thermal ALD of RuSi on Ru/Si-terminated CsCl-type RuSi(110) from Ru(dmbd)(CO)3, then SiH2Cl2, doses: 10 Pa for 2 s then 100 Pa for 10 s, with 5 s purges, dmbd: 2,3-dimethylbutadiene / a mean-field microkinetic model on r²SCAN+rVV10//rev-vdW-DF2 (worse than guessing on published processes) (remark: this model missed its lab check; growth from the precursor alone may be false; the model has no sink for the precursor's carbon, so any that stays limits growth; some by-products' volatility is assumed; self-limited growth, off the film's composition, with solid SiC favoured) / net Ru growth per cycle (400 °C): 1.6 atoms/nm² / net Si growth per cycle (400 °C): 2.5 atoms/nm²
gaseous SF3, name: sulfur trifluoride / ωB97M-V without VV10//ωB97X-D3(BJ) (remark: not checked against measurements) / mean static electronic polarizability: 4.08 Å³
the aqueous cleavage of the B-O bond of B(OH)2-OSi(OH)3 (a cluster model of borosilicate glass) by acid hydrolysis with H3O⁺, 1 further explicit water, etchant at 1 mol/L, associative path / PBE0-D3(BJ)/SMD//B3LYP-D4 (remark: this method missed its lab check; the change with temperature is unreliable; with so few waters the separated reactants lie too high, so the etchant seems too reactive) / log10 of the Eyring rate per bond in s⁻¹ (80 °C, 1 mol/L of etchant): 0.8 / log10 of the Eyring rate per bond in s⁻¹ (160 °C, 1 mol/L of etchant): 1.5
substitutional platinum on an titanium site in a-TiN, mean of the per-site values / r²SCAN (remark: not checked against measurements; a learned potential made the glass; sites were chosen for an easy hop of the host's atom) / barrier to hop into a neighbouring Ti vacancy: 0.54 eV
W(110) with a terrace F coverage of 3.5 nm⁻², etch step *WO + *F → WOF(g) (the W is an adatom, and takes F from the terrace), 1.13 nm² surface cell / rev-vdW-DF2//r²SCAN+rVV10 (remark: not checked against measurements; the open-shell product is less sure) / reaction energy (to the separated products): 5.50 eV / desorption energy of the gaseous product: 6.29 eV
isolated system of one neutral cadmium atom and one neutral bismuth atom, lowest electronic state found, classical scattering, repulsive part of the potential, vs. center-of-mass energy / scalar-relativistic LDA (remark: not checked against measurements) / momentum-transfer cross section (at 100 eV): 5.83 Å² / momentum-transfer cross section (at 300 eV): 3.88 Å² / momentum-transfer cross section (at 1000 eV): 2.25 Å² / momentum-transfer cross section (at 3000 eV): 1.26 Å²
hydrogenated amorphous silicon carbonitride (SiCN:H) with 39% H (modelled as Si36N22C28H54), reaction Si-C + NH3 → Si-NH2 + H-C of one molecule with one Si-C bond, at one 1.89 Å bond picked for a low product, with the attacked Si bonded to 1 H, 1 N and 2 C, and the leaving C to 1 H and 3 Si at angles of 90°, 110° and 146° to the bond / PBE0-D3(BJ) on r²SCAN+rVV10 geometries (remark: the same calculation in r2SCAN+rVV10 missed its lab check on reaction energies; the glass is a bond-switching model) / reaction energy (from the free gas and the empty glass, negative if favourable): -1.52 eV
Mg at the coincidence-site-lattice interface Cu(111)/bcc Ta(110), most stable solute site, one solute atom every 0.78 nm², 14:10 match of surface cells, rotated 10.2°, Ta strained 3.1% and -2.7% in-plane / r²SCAN (remark: an idealized interface, with no sites tried inside the Ta) / shortest Mg-Cu distance from the solute: 2.55 Å / Bader charge of the Mg solute: 1.58 e / Voronoi volume of the Mg solute: 12.7 Å³
Al,Gd-codoped polar orthorhombic (Pca2_1) ZrO<sub>2</sub> with Al on 3.12% and Gd on 3.12% of the cation sites and compensating vacancies on 1.56% of the O sites, stress-free, Zr<sub>30</sub>AlGdO<sub>63</sub> SQS supercell, one configuration / r²SCAN / mean static permittivity (at fixed strain): 26.3 / static permittivity along the long axis a (at fixed strain): 21.0 / static permittivity along b (at fixed strain): 28.1 / static permittivity along the polar axis c (at fixed strain): 29.9
amorphous indium gallium oxide with an atomic In:Ga ratio of 2:1, In atom (neighbours O at 2.07, 2.10 and 2.14 Å; nearest metal Ga at 2.98 Å; 2.22 Å from the defect) with the most spin in its sphere at an O vacancy holding one H (charge 0; as H on metal; the missing O was bonded to 2 In and 2 Ga; nearest metals Ga at 1.9 Å, Ga at 2.1 Å, In at 2.2 Å, In at 2.6 Å and Ga at 3.4 Å) / HSE06 on r²SCAN geometries (remark: a learned potential made the glass; it may ionize in a larger cell; this form is never the stable one in HSE06) / net s spin on the atom (in its PAW sphere): 0.166 electrons / net p spin on the atom (in its PAW sphere): 0.077 electrons / net d spin on the atom (in its PAW sphere): 0.011 electrons
an isolated pair of neutral Si and Zr atoms, lowest electronic state found, head-on collision, by centre-of-mass energy / scalar-relativistic ωB97M-V (remark: not checked against measurements) / distance of closest approach (at 1000 eV): 0.517 Å / distance of closest approach (at 3000 eV): 0.343 Å
formation of 2 H* from surface-bound H<sub>2</sub> on the (0001) facet of Ru with 2.5 Cp rings per nm² already adsorbed, surface cell area 1.59 nm² / RPBE//rev-vdW-DF2 (remark: the top lies below the separated reactants or products) / reverse activation barrier from the separately adsorbed products: 0.84 eV / energy of the transition state relative to the gas-phase reactant: -0.23 eV
hydrogenated amorphous silicon, with 10% H (modelled as H12Si108), one CH4 molecule, at one cell's lowest site, centred 2.53 Å from the nearest atom of the undisturbed glass, closest contact H to H 2.21 Å / PBE0-D3(BJ) on r²SCAN+rVV10 geometries (remark: not checked against measurements; a learned potential made the glass) / solution energy (from the free gas, negative if bound): -0.37 eV
bare RuAl(110), surface Ru atom (bonded to 6 Al and 4 Ru, and to N and Al of the adsorbate; 0.2 Å above the adsorbate-free surface's top heavy atom; one of 2 alike) beside intact adsorbed Al(NMe2)3, coverage 1.00 per nm² / RPBE ΔSCF on r²SCAN+rVV10 geometries (remark: its lab check passed, but had no case like this) / core-level Ru 3d5/2 binding-energy shift (relative to the substrate's own line): 0.26 eV
reaction Ni(PF3)4(g) + SiHCl3(g) + H2(g) → NiSi(s) + 4 PF3(g) + 3 HCl(g) / CCSD(T) with measured sublimation enthalpies and rev-vdW-DF2's formation energy of the solid / reaction enthalpy at 298 K: 2.96 eV
tetragonal (P42/nmc) ZrO2 with Ti on 6.25% of the cation sites, clamped to the polar phase's (001) plane at +1% biaxial strain, in its own lowest orientation, one quasi-random Zr30Ti2O64 cell / r²SCAN+rVV10 (remark: the tetragonal cell is distorted, and is tetragonal only on average) / density: 5.852 g/cm³ / effective polar phonon frequency: 227 cm-1
gas-phase dissociative electron attachment e⁻ + InH2(OMe) → InH2 + OCH3⁻ / B2GP-PLYP-D3(BJ)//ωB97X-D3(BJ) (remark: not checked against measurements) / thermochemical threshold energy at 0 K: 1.88 eV
combined attack of HF and H<sub>3</sub>O⁺ in aqueous solution that cleaves the Si–N bond at a SiH-NH vertex of the Si<sub>4</sub>(NH)<sub>6</sub> cage (silicon nitride cluster model, H on the other vertices), 3 extra explicit H2O, preassociated etchant at 1 mol/L, alternative to the lowest path found, direct route, no adduct / PBE0-D3(BJ)/SMD//B3LYP-D4 (remark: this method missed its lab check; ωB97M-V's Si-N barriers are far below those from measured etch rates) / Gibbs energy barrier at 25 °C (largest rise from the reactants or any minimum reached first): 4.0 kJ/mol
amorphous indium zinc oxide with an atomic In:Zn ratio of 1:1, Zn atom (with a share of the trapped electrons; neighbours O at 1.95 and 1.96 Å; nearest metal Zn at 2.59 Å; 1.35 Å from the defect) at an O vacancy (charge 0; the missing O was bonded to 1 In and 3 Zn; nearest metals Zn at 1.4 Å, Zn at 1.8 Å, Zn at 1.9 Å, In at 2.3 Å and Zn at 3.0 Å) / LAK ΔSCF on r²SCAN geometries (remark: not checked against measurements; a learned potential made the glass) / core-level Zn 2p binding-energy shift (relative to its element's mean in the defect-free film): 0.30 eV
N on Si's site with added H near the interface of HfO2/SiO2 on Si0.75Ge0.25(001) strained to Si, 2.7 Å from interface 1 into the Si<sub>0.75</sub>Ge<sub>0.25</sub>, whose upper (001) face abuts SiO<sub>2</sub> / r²SCAN (remark: one site in one model; shallow levels aren't counted) / stable charge across the gap of Si0.75Ge0.25: 0.00 e
an isolated pair of neutral Sb atoms, lowest electronic state found, classical scattering by the repulsive part of the potential, by centre-of-mass energy / scalar-relativistic PBE0 (remark: not checked against measurements) / momentum-transfer cross section (at 100 eV): 5.66 Å² / momentum-transfer cross section (at 300 eV): 3.68 Å² / momentum-transfer cross section (at 1000 eV): 2.10 Å² / momentum-transfer cross section (at 3000 eV): 1.13 Å²
amorphous In-Ga-Zn oxide (In:Ga:Zn = 5:1:3), O atom (bonded to 1 In, 1 Ga and 2 Zn; 3.18 Å from the defect) at an O vacancy (charge 0; the missing O was bonded to 2 In and 2 Zn; nearest metals In at 1.4 Å, Zn at 1.8 Å, Zn at 2.6 Å, In at 2.6 Å and Zn at 3.1 Å) / r²SCAN (remark: such values missed their lab check; a learned potential made the glass) / quadrupole coupling C_Q of ¹⁷O: 2.57 MHz / field-gradient asymmetry η: 0.76
isolated slab with 7 metal-atom layers built from bulk P21/c HfO<sub>2</sub> in the (001) orientation, bare surfaces / HSE06 on r²SCAN+rVV10 geometries (remark: not checked against measurements) / surface energy (mean of both faces): 1.6 J/m2 / energy relative to the bulk monoclinic (P21/c) phase: 379.8 meV per cation / magnitude of the difference between its faces' vacuum levels: 0.01 eV
bixbyite indium sesquioxide in Ia-3, Ru-for-In substitution (Ru<sub>In</sub>), charge +2, spin 3/2, on the In site with 6 O at a mean 2.18 Å, about S6 symmetry, nucleus: O with 4 In at 2.10 to 2.26 Å, 4.04 Å from the atom with the most spin, mean of 6 alike / HSE / net p spin on the atom (in its PAW sphere): 0.017 electrons